Calculated properties

rhombohedral SrBi2S4 (R3m, #160), R3m configuration, 20% heteroatomic pairs by r2SCAN+D3(BJ) → density 5.780 g cm⁻³, average nearest-neighbor distance ⟨dNN⟩ 2.793 Å
orthorhombic Y2WCo2 (Immm, #71) by PET-OMat-S (machine-learned potential) (remark: without LO-TO splitting) → highest phonon wavenumber at q = 0 (without LO–TO splitting) 228 cm-1
tetragonal NaLi2MoO4 (P-42c, #112) by PBEsol → volume per atom 12.4 A^3/atom
trigonal Sc6Sn2S (P-3m1, #164) by SevenNet-0 (machine-learned potential) (remark: without LO-TO splitting) → highest phonon wavenumber at q = 0 (without LO–TO splitting) 301 cm-1
WTaMoNi5 (Cm) by PBEsol → N(E) within ~0.2 eV of EF 1.081 states/eV per atom
orthorhombic TaV3Cu4 (Pmm2, #25) by r2SCAN → E_form 0.10 eV per atom
tetragonal AuInS2 (P42/m, #84) by HSE06 → volume per atom 34.5 A^3/atom
C26H10N4 (P-1), at 2 GPa by HSE06+D3(BJ) → calculated minimum direct energy gap 0.961 eV